{"compound": "gas-phase dissociation SiH2(OiPr)⁺ → SiH2 + OiPr⁺ (rearranged)", "method": "ωB97M-V//ωB97X-D3(BJ)", "remark": "not checked against measurements", "dissociation energy at 0 K [eV]": 2.53}